First-principles data

Formula  Space group  System  Functional  Binding energy of the lowest zero-momentum exciton [eV]  EX (lowest bright state) [eV]  n at 589 nm including e–h interaction
Mg3ZnO4  P3m1  biaxially strained by +1.5% in the (0001) plane  HSE06+BSE  0.649  3.178  1.879